cubic Hf2RuCu in Fm-3m, No. 225, uniaxial ε_[110] = +1.6%, ε_⊥ = 0 / WC / calculated E_gap 0.00 eV
orthorhombic Cu2CdSiS4 in Pmn2_1, No. 31, under uniaxial strain of +0.75% in the [010] direction / PBEsol (remark: doubtful) / low-frequency dielectric constant 10.1
tetragonal VIr2Rh in P4/mmm, No. 123, (110) biaxial strain, ε = -2% / BEEF-vdW / N(E) within ~0.2 eV of E_F 0.558 states/eV per atom / average band velocity magnitude at E_F 4.818 10⁵ m/s / strain energy per atom 23.67 meV atom⁻¹ / direction-averaged in-plane stress σ_ip (positive for tension) -13.79 GPa
monoclinic Ag2Sc2S3Se in C2, No. 5, (001) biaxial strain, ε = +2% / PET-OMAD-S (machine-learned potential) / cell volume per atom 24.1 Å³ per atom